Calculated properties

| Formula | Symmetry | Method | Remark | Energy of mixing ΔE_mix (reference states: TiMnCoGe and TiMnCoSn, both in space group F-43m) [meV atom⁻¹] |
|---|---|---|---|---|
| Co4Ge3Mn4SnTi4 | P-43m | BLYP | doubtful: it includes the strain energy of another functional's geometry | 13.28 |